First-principles data

Fm-3m SrS(100) on P21/c La2SiO5(010) by r²SCAN+rVV10 → work of separation 0.843 J/m², shortest distance across 2.51 Å, interface dipole 0.205 eV